Simulation summary

Calculations on Mn13O24P2 (space group I4_122) with r2SCAN+U yield a ρ_calc of 4.62 g/cm3 and an energy above the convex hull of competing phases of 16 meV atom⁻¹.
Calculations on NdAlBi2 (space group I4122) with r2SCAN meta-GGA yield a ρ_calc of 8.41 g/cm3, an energy above the convex hull of competing phases of 56 meV atom⁻¹ and a density of states at the Fermi level of 0.23 per eV per atom.
With r2SCAN meta-GGA, we obtain for PdCoS2 (space group Pmmm) a ρ_calc of 5.40 g/cm3, an energy above the convex hull of competing phases of 133 meV atom⁻¹, an atomization energy per atom of 4.04 eV/atom and a density of states at the Fermi level of 0.06 per eV per atom.
With r2SCAN+rVV10, we obtain for SnBi2O4 (space group P1) a ρ_calc of 8.30 g/cm3, an energy above the convex hull of competing phases of 76 meV atom⁻¹ and an atomization energy per atom of 4.28 eV/atom.